PBE+D3(BJ) run on HfSeS (P-3m1) (remark: doubtful: the gap is so narrow that the bands may be crossed or inverted) finished: calculated bandgap = 0.11 eV